Calculated properties

Zn2Sn2SiGeO10 (space group C2)
functional: SG4
energy of mixing from ZnSnGeO5 and ZnSnSiO5 in the C2/c structure: 3.229 meV/atom